Simulation summary

Compound, Case, Theory, Remark, Result
a-InGaZnO (In:Ga:Zn = 2:3:1), "O atom (bonded to 1 In and 2 Ga; 3.51 Å from the defect) at an O vacancy (charge +2; the missing O was bonded to 4 In; nearest metals In at 2.2 Å, In at 2.4 Å, In at 2.6 Å, Ga at 2.7 Å and In at 2.8 Å)", HSE06 on r²SCAN geometries, "such values missed their lab check; a learned potential made the glass; the sign means little, as η is near 1", NQCC C_Q for ¹⁷O 4.31 MHz
amorphous In-Ga oxide (In:Ga = 1:2), "O atom (bonded to 2 In and 2 Ga; to 1 In and 2 Ga without the defect; 2.23 Å from the defect) at an O vacancy (charge +2; the missing O was bonded to 3 Ga; nearest metals Ga at 2.0 Å, Ga at 2.1 Å, Ga at 2.2 Å, In at 3.2 Å and Ga at 3.7 Å)", r²SCAN, such values missed their lab check; a learned potential made the glass; includes a lasting rearrangement of the glass, NQCC C_Q for ¹⁷O -3.77 MHz; quadrupolar asymmetry parameter ηQ 0.56